Simulation summary

CrFeP2 (space group P21/m) by r²SCAN => magnetic moment 0.00 μB/atom
Na3Mn2Cl8 (space group C2/c) by r2SCAN+U => formation energy -1.69 eV/atom
F7V2 (space group P21/c) by r2SCAN+U+rVV10 => volume 13.0 Å³/atom
Ca2HgIr2 (space group Immm) by r²SCAN (remark: the magnetic order is undecided) => largest atomic moment 0.20 μB, magnetisation 0.04 T, size of the spin polarisation at Fermi level 4 %, lead of parallel spins over the best other order 0.0 meV per magnetic atom